Computed values

Q: What does DFT-r2SCAN give for Sn-119 Mossbauer data on BaPd<sub>5</sub>Sn<sub>3</sub> [Cmcm]?
A: The ⟨δ⟩ relative to CaSnO<sub>3</sub> or SnO<sub>2</sub> is 1.79 mm/s.

Task: estimate the DFT-r2SCAN result for Sn-119 Mossbauer data on La<sub>3</sub>Mg<sub>7</sub>Sn<sub>4</sub> [C2/m].
Answer: ⟨δ⟩ relative to CaSnO<sub>3</sub> or SnO<sub>2</sub> 1.82 mm/s

Task: estimate the DFT-r2SCAN result for the 119Sn Mössbauer spectrum of TiIrSn [Cm].
Answer: ⟨δ⟩ relative to CaSnO<sub>3</sub> or SnO<sub>2</sub> 1.51 mm/s

Task: estimate the DFT-r2SCAN result for Sn-119 Mossbauer data on ScV<sub>6</sub>Sn<sub>6</sub> [P6/mmm].
Answer: ⟨δ⟩ relative to CaSnO<sub>3</sub> or SnO<sub>2</sub> 1.79 mm/s

Task: estimate the DFT-r2SCAN result for Sn-119 Mossbauer data on La<sub>4</sub>Sn<sub>5</sub>Ge<sub>2</sub> [P2/m].
Answer: ⟨δ⟩ relative to CaSnO<sub>3</sub> or SnO<sub>2</sub> 2.22 mm/s

Task: estimate the DFT-r2SCAN result for the 119Sn Mössbauer spectrum of Sn2MoO6 [P321].
Answer: ⟨δ⟩ relative to CaSnO<sub>3</sub> or SnO<sub>2</sub> 0.19 mm/s

Q: What does DFT-r2SCAN give for the 119Sn Mössbauer spectrum of Ca3Al2Sn3 [Pnma]?
A: The ⟨δ⟩ relative to CaSnO<sub>3</sub> or SnO<sub>2</sub> is 1.87 mm/s.

Q: What does DFT-r2SCAN give for Sn-119 Mossbauer data on MgNi<sub>6</sub>Sn<sub>6</sub> [P6/mmm]?
A: The ⟨δ⟩ relative to CaSnO<sub>3</sub> or SnO<sub>2</sub> is 1.75 mm/s.

Q: What does DFT-r2SCAN give for the 119Sn Mössbauer spectrum of Sc4W2Sn3C3 [C2/c]?
A: The ⟨δ⟩ relative to CaSnO<sub>3</sub> or SnO<sub>2</sub> is 2.08 mm/s.

Task: estimate the DFT-r2SCAN result for the 119Sn Mössbauer spectrum of ZrAuSn2 [P4/nmm].
Answer: ⟨δ⟩ relative to CaSnO<sub>3</sub> or SnO<sub>2</sub> 1.95 mm/s

Task: estimate the DFT-r2SCAN result for Sn-119 Mossbauer data on ordered Cs<sub>1.5</sub>Rb<sub>0.5</sub>ZnSn [Pm].
Answer: ⟨δ⟩ relative to CaSnO<sub>3</sub> or SnO<sub>2</sub> 2.00 mm/s

Task: estimate the DFT-r2SCAN result for Sn-119 Mossbauer data on SrPd<sub>2</sub>Sn<sub>2</sub> [P2<sub>1</sub>/m].
Answer: ⟨δ⟩ relative to CaSnO<sub>3</sub> or SnO<sub>2</sub> 1.86 mm/s